First-principles data

[MS-PBEl] La5P4Sb [C2/m, no. 12]: N(E) within ~0.4 eV of E_F = 0.141 states/eV per atom